| Formula | Case | Theory | Remark | Result |
|---|---|---|---|---|
| heavily doped CdTe (F-43m) with 3.12% substitution of Te by Sb ([Sb] = 4.5×10²⁰ cm⁻³) | ordered doping with neutral centers, lattice parameters constrained to undoped r2SCAN+rVV10 values, excluding spin-orbit coupling | HSE06 on r²SCAN geometries | not checked against measurements | free-hole density normalized to the dopant density (p/N_dop) 1; theoretical host Eg without dopants 1.543 eV |
| CHCHCHCHCHCH adsorbed on Pt(111) | - | RPBE//rev-vdW-DF2 | the same calculation in rev-vdW-DF2 missed its lab check | formation energy (reference species: CH4(g), H2(g)) 7.79 eV |